DFT results

formula	space group	system	functional	remark	result	measured
free-standing (101) slab of tetragonal (P42/nmc) ZrO2 with 6 cation layers	-	indexed on a 3.6 × 3.6 × 5.2 Å cell, bare, doped with 1 Y for Zr and 1 interstitial H per 45 Å² cell, dopants in the middle layers	r2SCAN+rVV10	not checked against measurements; the doped film is only metastable	solution energy (taking up bixbyite Y2O3 and H2O and giving off monoclinic ZrO2) 0.139 eV per Y; magnitude of the change on doping in the vacuum-level step 0.32 eV	-
Ga-Zn-O in the amorphous phase (Ga:Zn at. ratio 1:2)	-	Zn atom (bonded to 4 O; 3.25 Å from the defect) at an O vacancy holding one H (charge +1; as H on metal; the missing O was bonded to 4 Zn; nearest metals Zn at 1.7 Å, Zn at 2.0 Å, Zn at 2.2 Å, Zn at 2.7 Å and Zn at 3.2 Å)	LAK on r2SCAN geometries	such values missed their lab check; a learned potential made the glass	quadrupole coupling C_Q of ⁶⁷Zn 25.6 MHz	-
Se-site Al in free-standing 1T-PtSe2 single layer	-	-	rev-vdW-DF2	such values missed their lab check	transition level above valence band (+1/0) 0.08 eV; transition level below conduction band (+1/0) 1.23 eV; transition level relative to the vacuum level (+1/0) -5.78 eV; transition level above valence band (0/-1) 0.82 eV; transition level below conduction band (0/-1) 0.49 eV; transition level relative to the vacuum level (0/-1) -5.04 eV	-
MFM capacitor at V = 0 (film: Pca21 HfO2 (001), both electrodes: W (110))	-	8 cation planes thick, bcc W strained to fit the film, abrupt single-domain model, polarization counted from cubic fluorite, with 1/2 O removed for each outermost cation at its top interface, polarized toward the top interface, at the interface that the polarization points toward	r2SCAN+rVV10	not checked against measurements; the film reconstructed here	areal density of contacts from the film's O to the electrode's W 5.1 per nm²; shortest length of contacts from the film's O to the electrode's W 2.15 Å; mean length of contacts from the film's O to the electrode's W 2.20 Å; areal density of contacts from the film's Hf to the electrode's W 33.1 per nm²; shortest length of contacts from the film's Hf to the electrode's W 2.70 Å; mean length of contacts from the film's Hf to the electrode's W 3.26 Å	-
tetragonal rutile SnO2	-	Co dopant on a Sn site, charge -1, spin 2, about D2h symmetry, nucleus: O with 2 Sn at 2.03 to 2.04 Å and 1 Co at 2.04 Å, 2.04 Å from the atom with the most spin, mean of 4 alike	PBEsol on HSE06 geometries	-	isotropic ¹⁷O hyperfine coupling a -15.3 MHz; axial ¹⁷O hyperfine coupling b (A∥ = a + 2b) -2.57 MHz; quadrupole coupling eQVzz/h of ¹⁷O 5.09 MHz; net spin on the atom (in its Voronoi cell) 0.147 electrons	-
gas-phase formation of Rh(SiCl3)Cl2 and SiCl4 from RhCl3 and Si2Cl6 by silylation	-	-	ωB97X-D3(BJ)	a ground state's spin is unsure	Rh-Si distance (new bond in the first product) 2.22 Å; Rh-Si Mayer bond order (new bond in the first product) 1.08; Hirshfeld charge on the Rh in the first product 0.35 e	-
tetragonal Ta4N3	I4/mmm, no. 139	Cr in an interstitial position, NaCl-derived structure with ordered structural vacancies	PBEsol on r2SCAN geometries	not checked against measurements	solution energy (against bulk Cr) 5.79 eV	-
dehydroxylated α-quartz SiO2(0001) with siloxane bridges	-	etch step (*O)SiF3 + Cl2(g) → *OCl + SiClF3(g) (Cl2 breaking the last Si-O back bond; once the site has reacted with 3 HF), simulation cell of 1.44 nm²	RPBE//r2SCAN+rVV10	r2SCAN+rVV10 missed its lab check on barriers; a lower path may exist	activation barrier (from the adsorbed state) 2.63 eV; transition-state energy (relative to the separated reactants) 2.71 eV; reverse barrier (from the adsorbed products) 1.54 eV; overall barrier (largest rise from any state to a later one, desorption included) 2.71 eV	-
In-Zn-O in the amorphous phase (In:Zn at. ratio 1:2)	-	O atom (bonded to 4 In at 2.13 to 2.27 Å), no defects, quench #3	LAK on r2SCAN geometries	such values missed their lab check; a learned potential made the glass	quadrupole coupling C_Q of ¹⁷O 1.63 MHz	-
amorphous Ga2O3 (a-Ga2O3)	-	Ga atom (bonded to 5 O; 2.77 Å from the defect) at an O vacancy (charge +2; the missing O was bonded to 3 Ga; nearest metals Ga at 1.8 Å, Ga at 2.1 Å, Ga at 2.4 Å, Ga at 2.8 Å and Ga at 3.3 Å)	r²SCAN	not checked against measurements; a learned potential made the glass; the structure isn't a minimum in HSE06; includes a lasting rearrangement of the glass; without the cell's charged background, about 0.2 eV higher per unit of positive charge; with the core hole its sign may differ	initial-state Ga 1s binding-energy shift (relative to its element's mean in the defect-free film) -0.01 eV; initial-state Ga 1s binding-energy shift (relative to the same atom without the defect) 0.20 eV	-
MoO2I2 on NH-precovered Mo(110) (10.7 NH/nm²)	-	in-plane cell area 1.12 nm²	r2SCAN+rVV10//rev-vdW-DF2	the same calculation in rev-vdW-DF2 missed its lab check on clean surfaces; the layer rearranges into a higher form than its reference, and a lower one may exist; it may split as it lands	change in adsorption energy from the clean surface (positive if weaker) 3.50 eV	-
clean silicon (001) surface with the 2×1 reconstruction	-	reaction GeH3C4H9(g) → GeH2C4H9* + H* (dissociative adsorption) at neighbouring atoms of two dimers in one row (bare Si and bare Si), in-plane supercell area of 2.36 nm²	r2SCAN+rVV10	a state with two lone dangling bonds may have a lower, spin-polarized form	length of the new Ge-Si bond in the product 2.39 Å; length of the new H-Si bond in the product 1.49 Å	-
a-InGaZnO4 surface at a coverage of 6.9 OH/nm²	-	band of the Ga-O stretch of OH bonded to Ga (one mode per cell) at the reacting site after the step O-H* + O-ZnEt* → (O)2Zn* + C2H6 (earlier: ZnEt2 binds at O-H and loses Et as C2H6), in-plane cell area of 1.2 nm²	r2SCAN+rVV10	one small patch, and a learned potential made the glass; the product may have lower forms	mean length of the stretching bonds 1.823 Å; Cartesian force constant between the bond's two atoms (along the bond) 16.5 eV/Å²; share of the named motion in the band 74 %	-
AlAs	F-43m	under a constant hydrostatic tension of 2 GPa	RPBE	-	lattice constant a 5.834 Å	AlAs (cubic, F-43m) at ambient pressure: a = 5.661 Å (300 K)
single Mo adatom on clean InAs(110)	-	-	PBEsol	the same calculation in r2SCAN+rVV10 missed its lab check on metal adatoms; the adatom is metastable, as it's lower once it enters or rearranges the surface; it lies within the top layers, so is no ordinary adatom; functionals disagree on its spin	adsorption energy from the free atom (negative if bound) -3.362 eV	-
In-Ga-O in the amorphous phase (In:Ga at. ratio 1:1)	-	O atom (bonded to 2 In and 1 Ga; 3.93 Å from the defect) at an O vacancy holding two H (charge +2; as one H on metal and a hydroxyl; the missing O was bonded to 3 Ga; nearest metals Ga at 1.9 Å, Ga at 2.0 Å, Ga at 2.4 Å, In at 3.3 Å and Ga at 3.3 Å)	r²SCAN	such values missed their lab check; a learned potential made the glass	quadrupole coupling C_Q of ¹⁷O 5.88 MHz; field-gradient asymmetry η 0.40	-